First-principles data

## Mn_4 on the α-cristobalite SiO₂(101) surface, surface F concentration 4.9 nm⁻²
r²SCAN+rVV10 results
remark: this method missed its lab check; reactions weren't searched for, so a lower one may exist
energy of a form that breaks surface bonds, relative to the lowest intact form: -0.77 eV